At the r²SCAN level, Ba7Bi8O24 (R32) shows an energy width ΔE of the transparent range above the lowest plasmon resonance of 0.52 eV, an energy width of the hyperbolic regime of 0.00 eV, a chroma in the L*a*b* color space of 17, a CIE 1976 lightness (L*) of 35, an a* value of -9 and a colour coordinate b* of -15.

According to r²SCAN, CdBi2O (Pmna) (wavelength: 1550, thickness: 10) has a colour coordinate b* of -1, a chroma in the L*a*b* color space of 1, an α_sol (flat surface) of 27 %, a T_vis (daylight, 10 nm thick film) of 19 %, an energy width of the hyperbolic regime of 0.00 eV and a variation of reflectance R with polarisation at 1550 nm of 20 points.

According to r²SCAN, Be2GeS4 (I-4) has a compression modulus of 67 GPa.

At the r²SCAN level, Ti5C4H (C2/m) shows an E_form of -1.0 eV atom⁻¹.

At the r²SCAN+rVV10 level, Hf2Si3(010) surface (Pmmn) shows a work function Φ of 4.1 eV.

According to r²SCAN, Cs4BaSr3As4O12 (P3) has a shear modulus of 20 GPa and a modulus of elasticity of 49 GPa.

According to perturbation theory (r²SCAN), MgCdSb4 (C2) has an electronic relative permittivity εel provided to AMSET of 15.6.

At the G0W0 from r²SCAN (with r²SCAN's spin-orbit coupling added) level, Ra2ZrO4 (I4/mmm) shows a calculated minimum direct band gap (G0W0+SOC) of 5.23 eV and a lowest direct bandgap relative to the fundamental bandgap (one-shot GW with spin-orbit interaction) of 0.14 eV.

At the r²SCAN level, AlNb2O6 (P4_2/mnm) shows a shear modulus of 124 GPa and a modulus of elasticity of 318 GPa.

According to r²SCAN+rVV10, Ba4Pd3Cu3 (R3m) has an E_form of -0.3 eV atom⁻¹.

At the r²SCAN level, CaMg4HgSi(111) surface (P4/mmm) (remark: perhaps lowered by a distortion) shows a surface energy per unit area of 0.6 J/m².

At the r²SCAN level, Ba3SnTe4 (Pmm2) shows an atomic volume of 42 Å3/atom.

At the r²SCAN, with independent particles level, BaRh2Ir2Si4 (C2/m) (gap: HSE06) shows a thickness giving an optical density (OD) of 3 at a wavelength of 193 nm of 65 nm, a n (film, λ = 193 nm) of 1.93 and a thin-film extinction coefficient (k) at λ = 193 nm of 1.62.

According to GGA-PBEsol, Ca2Ir2In (Immm) has an E_form of -0.4 eV atom⁻¹.

At the r²SCAN level, CaAlSi4 (R-3m) shows an E_form of -0.2 eV atom⁻¹.

At the r²SCAN level, Ba3Hf2TiS9 (P63/mmc) shows an atomic volume of 24 Å3/atom.

According to r²SCAN, Cr5C4N(010) surface (Amm2) (NSP calculation) has a surface energy per unit area of 3.7 J/m².

At the HSE level, PbLa2O5 (Pnma) shows a calculated direct gap Eg^dir of 3.15 eV.

At the r²SCAN+rVV10 level, MgGe2P2Cl2(01-18) surface (R-3m) (remark: may be polar) shows a surface energy per unit area of 0.6 J/m².

According to r²SCAN+U, FeTa2O6 (P42/mnm) has a compression modulus of 206 GPa.

At the r²SCAN level, NaNbTe2 (P6_3/mmc) shows a shear modulus of 32 GPa and a modulus of elasticity of 79 GPa.

At the r²SCAN+rVV10 level, Sr3LuBi3 (R3c) shows a magnetization M of 0.0 μB/atom.

At the r²SCAN level, the (112) surface of Al2WN4 (I-42d) (remark: may be polar) shows a surface energy per unit area of 2.3 J/m².

At the HSE06+D3 level, CdZnCl4 (P-42m) shows an E_form of -1.3 eV atom⁻¹.

At the r²SCAN level, Ga2Al3P3Se3(100) surface (Pmc2_1) shows a surface energy per unit area of 0.6 J/m².

According to r²SCAN+rVV10, LaBe2N2 (I4/mcm) has an atomic volume of 12 Å3/atom.

According to r²SCAN, KTl5O3 (P31m) has an atomic volume of 24 Å3/atom.

According to GGA-PBEsol, CuZnVO4 (R3) (temperature: 300) has a κL along the c axis at 300 K from the phonon BTE with PBEsol of 1.02 W/(m·K).

According to r²SCAN+rVV10, ZnGaSbTe(11-20) surface (R3m) has a valence band maximum below the vacuum level of 5.0 eV.

At the r²SCAN+rVV10 level, (NH4)3CsGe4Br12 (R3) shows a density of 3.50 g/cm³ and an atomisation energy per atom of 3.09 eV atom⁻¹.

At the r²SCAN level, Li2TiS3 (P-1) shows an ε_inf of 8.94, a min. optical phonon freq. (Γ point) of 52 cm^-1, an ω_max(Γ) with LO–TO splitting of 417 cm^-1, an ω_min of the polar optical modes of 119 cm^-1 and a static birefringence Δn(0) of 3.72.

According to r²SCAN, Hf2IrAl3 (Ama2) has a calculated band gap of 0.0 eV.